DFT results

| Crystal | Space group | Functional | Result |
|---|---|---|---|
| cesium lutetium gallium oxide Cs₂LuGaO₄ | P1, #1 | r²SCANh | calculated energy gap 3.69 eV |
| Ba2LuAlO5 | P21/m | r2SCAN | V/N 15.7 Å^3/atom |